| crystal | space group | case | theory | work function φ [eV] |
|---|---|---|---|---|
| hafnium niobium antimonide HfNb$_{2}$Sb | Cmcm | (001) slab, 5.3 Å thick film | HISS | 3.77 |